Q: What does r2SCAN give for W2Cr in No. 164 (remark: doubtful)?
A: The mean Fermi velocity ⟨vF⟩ is 4.824 10⁵ m/s.

Q: What does PW91 give for IrTi in Pm-3m (remark: doubtful)?
A: The mean Fermi velocity ⟨vF⟩ is 2.853 10⁵ m/s.

Task: estimate the PBEsol+SOC result for RhAl in Pm-3m (on the lattice of RhIn) (remark: doubtful).
Answer: mean Fermi velocity ⟨vF⟩ 3.670 10⁵ m/s

Q: What does LDA give for NaSn3 in Pm-3m (+2.4% uniaxial strain along [001], other dimensions held) (remark: doubtful)?
A: The mean Fermi velocity ⟨vF⟩ is 7.189 10⁵ m/s.

Q: What does r2SCAN give for EuGe2 in P6/mmm?
A: The mean Fermi velocity ⟨vF⟩ is 3.637 10⁵ m/s and the largest local magnetic moment (spin contribution) is 6.456 μ_B.

Q: What does LDA give for B8 AlP (+1% biaxial strain in the (0001) plane)?
A: The mean Fermi velocity ⟨vF⟩ is 6.522 10⁵ m/s and the average in-plane stress (σxx + σyy)/2 (tensile > 0) is 2.057 GPa.

Task: estimate the optB88-vdW result for ZnPbS2 in No. 99.
Answer: mean Fermi velocity ⟨vF⟩ 4.475 10⁵ m/s

Task: estimate the PBEsol result for ZnMg in P4/mmm (remark: doubtful).
Answer: mean Fermi velocity ⟨vF⟩ 11.84 10⁵ m/s